Computed values

Calculations on a molybdenum interstitial in trigonal YOF with r2SCAN with HSE06 band edges (remark: a lower state may be missing; less sure for a partly filled d or f shell; an unsure finite-size correction; the carriers may be the host's own; a charge may not be stable; the host's gap may be too narrow) yield a trap level Et − Ev (+5/+4) of 0.89 eV and a trap depth Ec − Et (+5/+4) of 5.75 eV.
Calculations on a carbon substitutional on fluorine in alpha-AlF3 with DD-RSH-CAM (remark: the host's gap may be too wide) yield a trap level Et − Ev (0/−1) of 10.20 eV, a trap depth Ec − Et (0/−1) of 5.32 eV, a trap level Et − Ev (−1/−2) of 13.01 eV, a trap depth Ec − Et (−1/−2) of 2.51 eV, a trap level Et − Ev (−2/−3) of 13.66 eV and a trap depth Ec − Et (−2/−3) of 1.86 eV.
With r2SCAN with HSE06 band edges, we obtain for a tantalum substitutional on silicon in GeSi3 (P-4m2) (ordered alloy, host site 2g (neighbors: 2 × Si, 2 × Ge, ⟨d⟩ = 2.38 Å)) (remark: spin-orbit coupling matters here, and is left out; less sure for a partly filled d or f shell; this method missed its lab check) a trap level Et − Ev (+1/0) of 0.36 eV, a trap depth Ec − Et (+1/0) of 0.57 eV, a trap level Et − Ev (0/−1) of 0.70 eV and a trap depth Ec − Et (0/−1) of 0.22 eV.
With r2SCAN with HSE06 band edges, we obtain for a lanthanum substitutional on silicon in hafnon (HfSiO4) (remark: less sure for a partly filled d or f shell; an unsure finite-size correction; the host's gap may be too narrow; this method missed its lab check) a trap level Et − Ev (+3/+1) of 0.70 eV and a trap depth Ec − Et (+3/+1) of 6.54 eV.
Calculations on Re on W's site in free-standing monolayer 2H-WSe2 with rev-vdW-DF2 (remark: such values missed their lab check) yield a trap level Et − Ev (+1/0) of 0.96 eV, a trap depth Ec − Et (+1/0) of 0.63 eV, an ε(+1/0) vs. vacuum of -4.35 eV, a trap level Et − Ev (0/−1) of 1.61 eV, a trap depth Ec − Et (0/−1) of -0.01 eV and an ε(0/-1) vs. vacuum of -3.70 eV.
With r2SCAN+rVV10 with spin–orbit coupling, we obtain for NH3 on S's site in free-standing monolayer 2H-MoS2 (remark: such values missed their lab check) a trap level Et − Ev (+2/+1) of -0.69 eV, a trap depth Ec − Et (+2/+1) of 2.42 eV and an ε(+2/+1) vs. vacuum of -6.81 eV.
Experimentally, GaP (F-43m) has a defect level above the valence band of 1.452 eV (for O, deep donor, O0/O+ transition, P site) and a defect level below the conduction band of 0.897 eV (for O, donor). Calculations on an oxygen substitutional on phosphorus in zinc-blende GaP (F-43m) with DD-RSH-CAM (remark: this method missed its lab check) yield a trap level Et − Ev (+1/0) of 1.42 eV, a trap depth Ec − Et (+1/0) of 0.89 eV, a trap level Et − Ev (0/−1) of 1.66 eV and a trap depth Ec − Et (0/−1) of 0.65 eV.
With HSE, we obtain for a vacancy of Se beside a vacancy of Se across the layer in free-standing monolayer SnSe (puckered) (remark: one charge is never the lowest in HSE06 (negative U); an unsure charge correction; such values missed their lab check) a trap level Et − Ev (+2/+1) of 0.45 eV, a trap depth Ec − Et (+2/+1) of 1.15 eV and an ε(+2/+1) vs. vacuum of -4.33 eV.
With DD-PBE0 on r2SCAN geometries, we obtain for an extra Ru atom in PSG with P:Si = 1:8 (lowest-energy site per supercell, averaged over supercells) (remark: not checked against measurements; the glass is a bond-switching model) a trap level Et − Ev (+3/+2) of 1.74 eV, a trap level Et − Ev (+2/+1) of 4.35 eV and a trap level Et − Ev (+1/0) of 6.30 eV.
Calculations on a niobium substitutional on silicon in α-quartz SiO2 (P3221) (spin-polarized, total moment 2 μB at charge state -1 and 1 μB at charge state -2) with HSE yield a trap level Et − Ev (−1/−2) of 7.27 eV and a trap depth Ec − Et (−1/−2) of 0.56 eV.
With HSE, we obtain for a fluorine interstitial in bixbyite In2O3 (Ia-3) (remark: a lower state may be missing; the host's gap may be too narrow; this method missed its lab check) a trap level Et − Ev (0/−1) of 0.85 eV and a trap depth Ec − Et (0/−1) of 1.75 eV.
With HSE, we obtain for interstitial oxygen in amorphous indium zinc oxide (In:Zn = 2:1) (at a site where it rests at charge 0 as a peroxide ion, with O bonded to In at 2.26 Å, In at 2.31 Å, In at 2.34 Å, and O bonded to In at 2.22 Å, In at 2.33 Å, Zn at 2.47 Å) (remark: a learned potential made the glass; not checked against measurements, and a related check on crystals missed; one site in one model) a trap level Et − Ev (0/−2) of 1.34 eV.